First-principles data

We ran MACE-MPA-0 (machine-learned potential) on Zn4Cd3MgO8 in P3m1 (remark: without LO-TO splitting) and found that its top zone-centre optical mode is 528 cm^-1.
When Pb2Th in P4/nmm is calculated with r2SCAN, the K_0 is 65 GPa.